Crystal; Symmetry; Method; Result; observed
LuWN3; R3c; HSE06, on the structure from r2SCAN+rVV10; HSE06 electronic dielectric constant 9.67; -
CsFe4As3P; Amm2; r²SCAN; "ρ 4.25 g/cc; energy relative to competing phases 88 meV atom⁻¹; cohesive energy of the solid 3.73 eV/atom; density of states at the Fermi energy 0.31 per eV per atom"; -
LiMn2CuAs2; P-4m2; r²SCAN; ΔEf -0.46 eV/atom; -
Si5P4H10; P1; HSE; theoretical band gap 4.19 eV; -
ZrSnTe; P4/nmm; r2SCAN+rVV10; ΔEf -0.83 eV/atom; -
NaNiF2; P4/mmm; HSE; theoretical band gap 2.00 eV; -
Li4Mg3Hg; R3m; r²SCAN; mean atomic volume 19.2 Å3/atom; -
ZrTiBe4; F-43m; r²SCAN; mean atomic volume 12.2 Å3/atom; -
RbNaV2O6; C2/c; r2SCAN+rVV10; B0 41 GPa; -
ScCr2B4; Immm; r²SCAN; "ρ 4.86 g/cc; energy relative to competing phases 73 meV atom⁻¹; cohesive energy of the solid 5.66 eV/atom; density of states at the Fermi energy 0.28 per eV per atom"; -
defect chalcopyrite ZnGa2S4; I-4; HSE; theoretical band gap 3.55 eV; -
orthorhombic SrH2; -; GGA-PBE; "ρ 3.32 g/cc; energy relative to competing phases -542 meV atom⁻¹; cohesive energy of the solid 2.59 eV/atom"; density 3.26 g/cm³ (orthorhombic), cohesive energy 2.69 eV per atom